DFT results

Compound; Functional; Remark; Common logarithm of the rate constant of the back reaction in s⁻¹ per site, at 300 °C and unit coverages
reaction Ru(C2H5)Cp(CO)2* → Ru(C2H4)Cp(CO)2* + H* on Ru(0001); harmonic transition-state theory on RPBE//rev-vdW-DF2; "a ligand is bound by another atom than usual; an adsorbate's ring lies on the surface, and has nearly left its metal"; -4.8